{"formula": "diamond cubic elemental silicon", "sg": "Fd-3m", "case": "Re in an interstitial position, charge 0, spin 1/2, about D2 symmetry, nucleus: Si with 4 Si at 2.35 to 2.39 Å and 1 Re at 2.72 Å, 2.72 Å from the atom with the most spin, mean of 2 alike, the lower in isotropic coupling's size of 2 such", "xc": "HSE06", "remark": "sensitive to the k-mesh", "net spin on the atom (in its Voronoi cell) [electrons]": 0.004, "net s spin on the atom (in its PAW sphere) [electrons]": -0.002, "net p spin on the atom (in its PAW sphere) [electrons]": -0.007, "net d spin on the atom (in its PAW sphere) [electrons]": 0.004}
{"formula": "3C-SiC", "sg": "F-43m", "case": "N on C's site next to a vacancy of C, 3C polytype, charge 0, spin 1/2, about Cs symmetry, nucleus: Si with 2 C at 2.01 to 2.02 Å and 3 Si at 2.37 to 2.64 Å, 2.63 Å from the atom with the most spin", "xc": "PBEsol on HSE06 geometries", "net spin on the atom (in its Voronoi cell) [electrons]": 0.102}
{"formula": "m-hafnium(IV) oxide", "case": "missing O atom, charge -1, spin 1/2, on the O site with 4 Hf at a mean 2.20 Å, about C1 symmetry, nucleus: Hf with 7 O at 2.04 to 2.26 Å, 5.75 Å from the atom with the most spin", "xc": "PBEsol on HSE06 geometries", "net spin on the atom (in its Voronoi cell) [electrons]": 0.019}
{"formula": "alpha-quartz silicon(IV) oxide", "case": "N incorporated on the O sublattice, charge 0, spin 1/2, about C1 symmetry, nucleus: Si with 3 O at 1.61 to 1.62 Å and 1 N at 1.70 Å, 1.7 Å from the atom with the most spin, mean of 2 alike", "xc": "HSE06", "net spin on the atom (in its Voronoi cell) [electrons]": 0.009, "net s spin on the atom (in its PAW sphere) [electrons]": -0.004, "net p spin on the atom (in its PAW sphere) [electrons]": -0.006, "net d spin on the atom (in its PAW sphere) [electrons]": 0.007}
{"formula": "rutile tin(IV) oxide", "sg": "P42/mnm", "case": "Mg incorporated on the Sn sublattice, charge -1, spin 1/2, about Cs symmetry, nucleus: Sn with 6 O at 2.02 to 2.09 Å, 4.78 Å from the atom with the most spin, mean of 2 alike", "xc": "PBEsol on HSE06 geometries", "net spin on the atom (in its Voronoi cell) [electrons]": -0.001}
{"formula": "β-trisilicon tetranitride", "case": "Ge incorporated on the Si sublattice paired with a missing N atom, charge 0, spin 1/2, on the N site with 3 Si at a mean 1.73 Å, about Cs symmetry, nucleus: Si with 3 N at 1.71 to 1.73 Å, 3.25 Å from the atom with the most spin", "xc": "r²SCAN on HSE06 geometries", "net spin on the atom (in its Voronoi cell) [electrons]": 0.236}
{"formula": "hafnium zirconate (HfZrO4)", "sg": "Pc", "case": "H in an interstitial position, polar orthorhombic phase, Hf and Zr in alternate (001) planes, charge 0, spin 1/2, about C1 symmetry, nucleus: Zr with 7 O at 2.10 to 2.29 Å and 1 H at 2.56 Å, with the most spin", "xc": "DD-PBE0 on HSE06 geometries", "remark": "this charge is never the stable one", "net spin on the atom (in its Voronoi cell) [electrons]": 0.341}
{"formula": "zinc-blende GeSi", "case": "Si self-interstitial, an ordered alloy, charge -1, spin 1/2, about C1 symmetry, nucleus: Si with 3 Ge at 2.34 to 2.56 Å and 1 Si at 2.46 Å, part of the defect, 2.55 Å from the atom with the most spin", "xc": "PBEsol on HSE06 geometries", "remark": "the state is in doubt; probably depends on the cell's size", "net spin on the atom (in its Voronoi cell) [electrons]": 0.107}
{"formula": "alpha-Al2O3", "sg": "R-3c", "case": "As on Al's site, charge +1, spin 1/2, about C3 symmetry, nucleus: Al with 6 O at 1.85 to 1.97 Å, 3.54 Å from the atom with the most spin, mean of 3 alike", "xc": "r²SCAN on HSE06 geometries", "remark": "this charge is never the stable one", "net spin on the atom (in its Voronoi cell) [electrons]": 0.002}